Calculated properties

Q: What does r2SCAN give for the (11-3) facet of double perovskite La2CoIrO6?
A: The surface energy is 1.31 J/m².

Q: What does r2SCAN give for the (130) facet of Ag2O3 (space group Fdd2, orthorhombic)?
A: The surface energy is 1.07 J/m².

Q: What does r2SCAN give for the (10-12) facet of AlTi3N2 MAX phase?
A: The surface energy is 2.06 J/m².

Q: What does r2SCAN give for the (210) facet of perovskite SrFeO3?
A: The surface energy is 1.22 J/m².